crystal  space group  case  theory  remark  result
WSeTe  -  2D form, ε_biax = +2.4% in plane  SevenNet-l3i5 (machine-learned potential)  -  strain energy Es 13.98 meV/atom; average in-plane stress σ2D (+ tensile, − compressive) 2.633 N/m
monoclinic Co-Ag-Cu compound Co9Ag2Cu  Pm  shear strain of +3% between the [100] and [010] directions  EAM (force field)  -  strain energy Es 1.992 meV/atom; shear stress 1.720 GPa
Ge7Si  P3m1  +1% biaxial strain in the (0001) plane  Tersoff (force field)  -  strain energy Es 2.573 meV/atom; mean in-plane normal stress in the tension-positive convention 1.819 GPa
ScTaMo2  P2/m  +2% biaxial strain in the (001) plane, other dimensions held  PET-OMAD-S (machine-learned potential)  -  strain energy Es 15.31 meV/atom; mean in-plane normal stress in the tension-positive convention 6.977 GPa
orthorhombic Ta-W compound TaW  Cmmm  (001) biaxial strain, ε = -1.2%  EAM (force field)  -  strain energy Es 6.617 meV/atom; mean in-plane normal stress in the tension-positive convention -5.392 GPa
C54 TiSi2  -  uniaxial [100] strain of +1.5%  MACE-MPA-0 (machine-learned potential)  -  strain energy Es 2.291 meV/atom; tension-positive uniaxial stress 3.455 GPa
trigonal ordered Ga0.375Al0.625As  P3m1  (11-20) biaxial strain, ε = -1.2%  GFN1-xTB (tight binding)  -  strain energy Es 2.339 meV/atom; mean in-plane normal stress in the tension-positive convention -1.377 GPa
cubic Cs2SnI6 (cesium tin iodide)  Fm-3m  uniaxial [001] strain of +2%  PBEsol  -  strain energy Es 0.312 meV/atom; tension-positive uniaxial stress 0.162 GPa
Pb3O4  P42/mbc  +1% uniaxial strain along [100]  PET-OMAD-S (machine-learned potential)  -  strain energy Es 0.070 meV/atom; tension-positive uniaxial stress 0.192 GPa
orthorhombic PtPd3Ni2Si3 (platinum palladium nickel silicide)  Amm2  uniaxial [001] strain of +2%  PET-OMAD-S (machine-learned potential)  -  strain energy Es 1.995 meV/atom; tension-positive uniaxial stress 2.508 GPa
monoclinic NaFeO2 (sodium iron oxide)  C2/m  uniaxial [001] strain of -1%  r2SCAN  doubtful  strain energy Es 0.559 meV/atom; tension-positive uniaxial stress -2.192 GPa
monoclinic Mg-Hg-In-Pb compound Mg2HgIn2Pb  Pm  (010) biaxial strain, ε = -1%  MACE-MPA-0 (machine-learned potential)  -  strain energy Es 0.467 meV/atom; mean in-plane normal stress in the tension-positive convention -0.293 GPa
hexagonal La-Pd compound LaPd2  P6/mmm  (0001) biaxial strain, ε = +1%  PET-OMat-S (machine-learned potential)  -  strain energy Es 2.073 meV/atom; mean in-plane normal stress in the tension-positive convention 1.427 GPa
hexagonal ordered W0.5Mo0.5Se2  P-6m2  (0001) biaxial strain, ε = +1.2%  PET-MAD-S 1.6+D3(BJ) (machine-learned potential)  -  strain energy Es 3.747 meV/atom; mean in-plane normal stress in the tension-positive convention 2.350 GPa
monoclinic Ni-Al compound NiAl2  P2_1/m  shear strain of +1.12% between the [100] and [010] directions  PET-OMat-S (machine-learned potential)  -  strain energy Es 0.147 meV/atom; shear stress 0.326 GPa
orthorhombic BaTiO3 (barium titanium oxide)  Amm2  under uniaxial strain of -2.4% in the [100] direction, other dimensions fixed  PBE  -  strain energy Es 7.022 meV/atom; tension-positive uniaxial stress -6.815 GPa